Simulation summary

At the GGA-PBEsol level, Mg3ZnS3O [Amm2] (remark: doubtful: the cell and its end members may not have kept one structure) shows an energy relative to the composition-weighted average of Mg3ZnO4 and Mg3ZnS4 in their Cmmm forms of 42.66 meV/atom.